DFT results

formula & case & theory & remark & net Mo atom uptake per ALD cycle at 100 °C [atoms/nm²] & net Mo atom uptake per ALD cycle at 200 °C [atoms/nm²] \\
\hline
thermal Mo ALD on Mo(110) with molybdocene dihydride pulsed first and H$_2$O$_2$ second & doses: 10 Pa for 2 s then 100 Pa for 10 s, with 5 s purges & a mean-field microkinetic model on r²SCAN+rVV10//rev-vdW-DF2 (worse than guessing on published processes) & this model missed its lab check; the model has no sink for the precursor's carbon, so any that stays limits growth; saturation is unsure, as dense layers rebuild the surface; no growth of Mo, with solid MoO2 favoured; that may be false, as this functional puts deposition too far uphill & 0.00 & 0.00 \\